AlO8Ta2Y [P2, monoclinic] / PBEsol / calculated density 7.335 g/cm3 / average distance from each atom to its closest neighbor 1.940 Å / a-axis length 4.790 Å / unit-cell parameter b 5.637 Å / unit-cell parameter c 5.081 Å / cell angle beta (conventional cell) 91.43 degrees
PtSn4 [Ccce, orthorhombic], -0.5% uniaxial strain parallel to [100] / PBEsol / average DOS within approximately ±0.2 eV of the Fermi level 0.317 states/eV per atom / total energy per atom referenced to zero strain 0.241 meV atom⁻¹ / axial stress under uniaxial loading (tensile positive) -0.554 GPa
Ge3Hf4Si5 [Cm, monoclinic] / r2SCAN / calculated density 8.829 g/cm3 / average distance from each atom to its closest neighbor 2.597 Å / a-axis length 7.408 Å / unit-cell parameter b 7.343 Å / unit-cell parameter c 7.642 Å / cell angle beta (conventional cell) 104.0 degrees
TaNb2VO10 [Cm] / LDA+U / theoretical band gap 1.33 eV